DFT results

With r²SCAN, we obtain for F on O's site next to interstitial H in monoclinic HfO2 (P21/c) (charge 0, at a 3-fold site of O, C1 symmetry, atom: the defect's F, with 1 H, 3 Hf and 5 O as neighbours) an on-site force constant (stiffest axis, with all other atoms held) of 14.4 eV/Å², an on-site force constant (middle axis, with all other atoms held) of 8.46 eV/Å² and an on-site force constant (softest axis, with all other atoms held) of 5.62 eV/Å².
With r²SCAN, we obtain for C on Si's site next to Ti on Si's site in 4H-SiC (P63mc) (4H polytype, charge 0, C1 symmetry, atom: the defect's C, with 4 C as neighbours) (remark: the defect has a further local mode, which wasn't calculated) an on-site force constant (stiffest axis, with all other atoms held) of 22.9 eV/Å², an on-site force constant (middle axis, with all other atoms held) of 20.3 eV/Å² and an on-site force constant (softest axis, with all other atoms held) of 20.0 eV/Å².